First-principles data

Compound & Space group & System & Method & Remark & Result \\
\hline
MnAgCuAl & F-43m & - & PET-OMat-S (machine-learned potential) & - & volume 14.7 Å³ per atom \\
ScZrIn & - & slab cut parallel to the (100) plane, roughly 8 Å in thickness, outermost In sites occupied by Tl & DFT-PBEsol & - & mean distance to the nearest neighbour 3.025 Å; height between the outermost atoms 6.665 Å; distance from a replaced site to the nearest atom of the rest of the film 3.070 Å \\
HfMoCr4 & F-43m & Ta substituting for Hf, 1 in 4 & DFT-r2SCAN & - & density of states within about 0.4 eV of the Fermi level 1.051 states/eV per atom \\
IrCu2Al9 & No. 123 & neutral Al vacancy (site 1 of 4), 48-atom cell, μi = μi(pure element) & MACE-MPA-0 (machine-learned potential) & - & defect formation energy 0.23 eV \\
Sc4AsP2Se & No. 123 & - & DFT-r2SCAN & - & density 4.205 g/cm³; mean distance to the nearest neighbour 2.692 Å; lattice constant a 5.387 Å; lattice constant c 5.385 Å; mean distance from As to its 6 nearest neighbours 2.693 Å; mean distance from P to its 6 nearest neighbours 2.693 Å \\
ScSnO2 & R-3m & (11-20) surface, 6.4 Å film & MS1 & - & electron affinity 3.51 eV \\
Cu2ZnSnS4 & I-4 & Te substituting for Zn, 1 in 4 & DD-r2SCANH & - & calculated widest gap near the Fermi level 1.027 eV; calculated gap between filled and empty levels 1.027 eV \\
Ti2Pt2S5O3 & Cm & - & HSEsol & - & density of states within about 0.4 eV of the Fermi level 0.063 states/eV per atom \\
MgCd2STe2 & No. 44 & (0 1 0) surface, 6.6 Å slab & PET-OMat-S+D3(BJ) (machine-learned potential) & - & surface energy 0.42 J/m² \\
Ga2MnWO8 & No. 65 & (1 0 0) surface, 9.5 Å slab & DFT-r2SCAN & - & mean distance to the nearest neighbour 1.872 Å; distance between the film's outermost nuclei 8.995 Å; shortest distance between two atoms 1.793 Å \\
Ba2LaFeO6 & No. 225 & - & PBEsol+SOC & not the ground state & net moment 0.30 μB per atom \\
CuAlSeTe & Cc & S substituting for Te, 1 in 10 & DFT-r2SCAN & - & substitution energy -0.91 eV \\
SrCrF6 & R-3m & (11-20) surface, 10.7 Å film & MS0 & - & ionization potential 8.33 eV \\
CaSnAs2O8 & C2/m & neutral O vacancy (site 3 of 3), 48-atom cell, from the pure elements & DFT-PBEsol & - & defect formation energy 2.92 eV \\
LiSbSe2 & I41/amd & - & DFT-PBEsol & - & shear modulus (Hill average) 31.18 GPa; Young's modulus (Hill average) 77.53 GPa; elastic constant C11 142.2 GPa; elastic constant C12 26.77 GPa; elastic constant C13 13.16 GPa; elastic constant C33 81.77 GPa \\
LaRhNiAl2 & No. 129 & (1 0 0) surface, 8.5 Å slab & r2SCAN+rVV10 & - & calculated band gap 0.00 eV \\
Hf5S8Se2 & C2/m & - & DFT (LDA) & - & hole mass (harmonic mean over directions) 0.736 m_e \\
CsClF & No. 139 & (1 1 0) surface, 6.0 Å slab & PET-MAD-S 1.6+D3(BJ) (machine-learned potential) & - & surface energy 0.18 J/m² \\
HfPdNiAl & No. 164 & - & DFT-PBEsol & - & energy of formation -0.74 eV per atom \\
Nb6CN2 & P-31m & (10-10) surface, 4.6 Å film & r2SCAN+SOC & - & density of states within about 0.2 eV of the Fermi level 0.660 states/eV per atom \\
Fe6Co2PdNi3 & No. 10 & substitutional Al on the Co site, 1 out of 4 & DFT-r2SCAN & - & density of states within about 0.4 eV of the Fermi level 0.706 states/eV per atom; spin polarisation near the Fermi level -58.33 %; net spin moment of the cell 42.46 μB; largest spin moment on one atom 2.886 μB \\
Cd4HgS3Se2 & No. 160 & (0 1 0) surface, 8.4 Å slab & vdW-DF2 & - & electron affinity 4.46 eV \\
Y3Sc2InN6 & No. 12 & (1 0 0) surface, 10.0 Å slab & r2SCAN+D3(BJ) & - & ionization potential 3.22 eV \\
HfTi2Mo9 & No. 71 & - & PET-MAD-S 1.6 (machine-learned potential) & - & energy of formation -0.13 eV per atom \\